Calculated properties

At the DFT (PBEsol) level, an ultrathin sheet of SnSSe (remark: doubtful) shows a conduction band minimum below the vacuum level of 5.10 eV.
According to PW91, an ultrathin sheet of Nb2MoS4Se2 (remark: doubtful) has a conduction band minimum below the vacuum level of 5.85 eV.
According to DFT (PBE), an ultrathin sheet of P2Se3 (uniaxially strained in-plane by +2%, normal to a shortest lattice vector, remaining dimensions unchanged) has a conduction band minimum below the vacuum level of 3.61 eV.
At the HSE06@PBE level, a sheet of GeSe (-2% biaxial strain in its plane) shows a conduction band minimum below the vacuum level of 3.07 eV.
At the r2SCAN meta-GGA level, a sheet of GeS (-0.75% biaxial strain in its plane) shows a conduction band minimum below the vacuum level of 3.30 eV.
According to DFT (PBE), an ultrathin sheet of SbI3 has a conduction band minimum below the vacuum level of 4.03 eV.
According to r2SCAN meta-GGA, a sheet of ZrTiSn2S8 (+0.75% biaxial strain in its plane) has a conduction band minimum below the vacuum level of 5.79 eV.
According to HSE06@PBE, an ultrathin sheet of InTe (uniaxial strain εyy = +0.5%, y in-plane and ⊥ shortest lattice vector) has a conduction band minimum below the vacuum level of 3.88 eV.
At the r2SCAN meta-GGA level, an ultrathin sheet of GeSb2Se4 (remark: doubtful) shows a conduction band minimum below the vacuum level of 5.53 eV.
At the DFT (PBEsol) level, an ultrathin sheet of MnBi2Te4 (+3% in-plane biaxial strain) shows a conduction band minimum below the vacuum level of 4.39 eV.
At the PBE+U level, an ultrathin sheet of CoCl2 (uniaxial strain εyy = +1%, y in-plane and ⊥ shortest lattice vector) shows a conduction band minimum below the vacuum level of 4.81 eV.
At the RPBE level, an ultrathin sheet of InGaS2 (-0.5% in-plane biaxial strain) (remark: doubtful) shows a conduction band minimum below the vacuum level of 4.57 eV.
At the DFT-LDA level, an ultrathin sheet of CrSBr shows a conduction band minimum below the vacuum level of 5.30 eV.
At the PW91 level, an ultrathin sheet of Ge2NBr (in the Ge2NI lattice) shows a conduction band minimum below the vacuum level of 4.22 eV.
According to HSE06+D3(BJ), an ultrathin sheet of LiCuBr2 (uniaxial strain εyy = -1%, y in-plane and ⊥ shortest lattice vector) (remark: doubtful: the reference from which the result counts may be unsound) has a conduction band minimum below the vacuum level of 2.71 eV.
According to DFT (PBE), a sheet of CaH2O2 (+1.5% biaxial strain in its plane) has a conduction band minimum below the vacuum level of 1.24 eV.